{"compound": "gas-phase reaction NbCl4(OtBu) → NbCl4 + OtBu", "method": "a collision-limit estimate on ωB97M-V//PBE0-D3(BJ)", "remark": "not checked against measurements", "log10 of an upper bound on the high-pressure rate constant in s⁻¹ (200 °C)": -16.1, "log10 of an upper bound on the high-pressure rate constant in s⁻¹ (300 °C)": -9.9, "log10 of an upper bound on the high-pressure rate constant in s⁻¹ (400 °C)": -5.6}
{"compound": "the gas-phase reaction Zn(CH2SiMe3)Cl → ZnCl + CH2SiMe3", "method": "a collision-limit estimate on r2SCAN-D4//PBE0-D3(BJ)", "remark": "not checked against measurements", "log10 of an upper bound on the high-pressure rate constant in s⁻¹ (200 °C)": -13.6, "log10 of an upper bound on the high-pressure rate constant in s⁻¹ (300 °C)": -7.9, "log10 of an upper bound on the high-pressure rate constant in s⁻¹ (400 °C)": -3.8}